When CsNaMg₂As₂ (space group #99) is calculated with MN15, the calculated min. direct gap is 2.340 eV.